Computed values

Compound & Space group & Functional & Remark & Result \\
\hline
MnPd$_7$P$_2$ & I4/mmm & r²SCAN & - & bulk modulus 167 GPa \\
(001)-oriented BiScS$_3$ surface & P2$_1$/m & the study of adsorption in HSE06+D4 (starting from r²SCAN+rVV10's structures) & - & adsorption energy of O by HSE06+D4 2.24 eV \\
Na$_2$CdTe$_2$ & Ibam & r²SCAN+rVV10 & - & density 4.48 g/cm³; energy above competing phases 27 meV/atom; cohesive energy 2.58 eV/atom \\
(201)-oriented Mn$_5$Fe$_2$ surface & C2/c & r²SCAN & - & surface energy 1.92 J/m² \\
Rh$_{16}$Pt$_7$Ge & Cm & r²SCAN & - & net magnetic moment 0.00 μB per atom \\
CoSbSe & P2/m & r²SCAN+rVV10 & - & shear modulus 61 GPa; Young's modulus 153 GPa \\
Sn$_3$SiO$_5$ & Cc & r²SCAN & - & density 5.24 g/cm³; energy above competing phases 87 meV/atom; cohesive energy 5.04 eV/atom \\
Li$_7$NbO$_6$ & P1 & r²SCAN & - & electron self-trapping energy 0.84 eV; depth of the self-trapped electron's level 1.97 eV \\
(111)-oriented Sc$_2$SbS surface & Pnma & r²SCAN & on (111), with the saddle 0.52 eV below the gas & barrier to splitting gaseous NH3 in r2SCAN 0.00 eV \\
(100)-oriented Ba$_2$GaSnN surface & P2$_1$/m & r²SCAN & - & work function 1.76 eV \\
(01-12)-oriented Zr$_5$Sn$_2$C$_3$ surface & R-3m & r²SCAN & - & surface energy 1.69 J/m² \\
ordered BeGeSb$_{0.125}$As$_{0.375}$P$_{1.5}$ & C2 & r²SCANh & - & calculated band gap with spin-orbit coupling 1.30 eV; density 3.91 g/cm³; energy above competing phases 19 meV/atom \\